DFT results

According to r²SCAN, rubidium sodium silver fluoride (Rb$_3$Na$_2$AgF$_9$) [No. 12] has a mean Bader basin volume (Rb) of 24.9 Å³, a mean Bader basin volume (Na) of 7.6 Å³, a mean Bader basin volume (Ag) of 11.2 Å³ and a mean Bader basin volume (F) of 15.8 Å³.